* NaAlHfPbO6 (R3): DFT (LDA) volume 11.4 Å³ per atom